Computed values

NbV2Sn6 intermetallic (#21) was studied in optB88-vdW (remark: doubtful: it includes the strain energy of another functional's geometry), where its ΔHf equals 0.11 eV/atom.
Nb4Ir3Rh intermetallic (#47) was studied in r2SCAN+rVV10, where its ΔHf equals -0.55 eV/atom.
Within DFT-PBEsol, Be2ZnCd2SSe4 (#8) (ordered, space group P1, 50% unlike pairs) is found to have a ΔHf of -0.65 eV/atom.
HfSi5CGe5 (#156) was studied in rSCAN (remark: doubtful: it includes the strain energy of another functional's geometry), where its ΔHf equals 0.32 eV/atom.
Within optPBE-vdW, Ni5Ge (nickel germanide) (#65) (remark: doubtful: it includes the strain energy of another functional's geometry) is found to have a ΔHf of -0.12 eV/atom.
Within DFT-r2SCAN, HfPd2Cu intermetallic (#59) is found to have a ΔHf of -0.65 eV/atom.
ordered BaYO2I0.5Br0.5 (#99) was studied in SevenNet-0 (machine-learned potential), where its ΔHf equals -2.80 eV/atom.
Within PET-OMat-S (machine-learned potential), Pb3SnHgSe5 (lead tin mercury selenide) (#160) is found to have a ΔHf of -0.43 eV/atom.
Within DFT-PBEsol, Fe3Pt intermetallic (#71) is found to have a ΔHf of -0.04 eV/atom.
Hf4GaGeSi2 (#187) was studied in PET-MAD-S 1.6 (machine-learned potential), where its ΔHf equals -0.50 eV/atom.
Sr2MoO5 (strontium molybdenum oxide) (#5) was studied in DFT-r2SCAN, where its ΔHf equals -2.81 eV/atom.
Within DFT-PBEsol, calcium peroxide (#15) is found to have a ΔHf of -2.05 eV/atom. In the lab, CaO2 (C11, I4/mmm) shows a formation enthalpy of -652.7 kJ/mol, or -2.255 eV/atom (298.15 K).
Within DFT (LDA), A15 V3Ge (Pm-3n) (remark: doubtful: it includes the strain energy of another functional's geometry) is found to have a ΔHf of -0.37 eV/atom. Experiment gives it a formation enthalpy of -141.2 kJ/mol (cubic, 298 K).
Mo2WPd3AlGe2 (#6) was studied in DFT-HSE06 (remark: doubtful: it includes the strain energy of another functional's geometry), where its ΔHf equals -0.10 eV/atom.
ordered AuAl0.5In0.5O2 (#166) was studied in N12, where its ΔHf equals -1.31 eV/atom.
Hf5Ga2B3 (R-3m) was studied in MACE-MPA-0 (machine-learned potential), where its ΔHf equals -0.50 eV/atom.
Within DFT-r2SCAN, Ga4AlBN4Sb2 (#8) is found to have a ΔHf of -0.11 eV/atom.
ordered Mo3Sn0.5Ge0.5 (#123) was studied in DFT-HSE06, where its ΔHf equals 0.22 eV/atom.
BaCuN (barium copper nitride) (#15) was studied in DFT-r2SCAN (remark: doubtful), where its ΔHf equals -0.52 eV/atom.
HfTaNb2Ni4Si8 (#107) (moments aligned ferromagnetically) was studied in OFR2 (remark: doubtful: it includes the strain energy of another functional's geometry), where its ΔHf equals -0.56 eV/atom.
Within DFT-r2SCAN, Fe4IrMnSi2 (iron iridium manganese silicide) (#115) (remark: doubtful) is found to have a ΔHf of -0.28 eV/atom.
Lu2BiO2 (I4/mmm) was studied in DFT-HSE06, where its ΔHf equals -2.76 eV/atom.
HfZrNbSb (hafnium zirconium niobium antimonide) (#139) was studied in WC (remark: doubtful: it includes the strain energy of another functional's geometry), where its ΔHf equals -0.37 eV/atom.
Within PET-OMat-S (machine-learned potential), BaPd5 intermetallic (#216) is found to have a ΔHf of -0.17 eV/atom.